Computed values

C₂RhSr₂ (space group P-3m1, trigonal) | r2SCAN | B0: 68 GPa
MgSi4B2 (space group Cmcm) | PBE | net spin moment: 0.00 μB per atom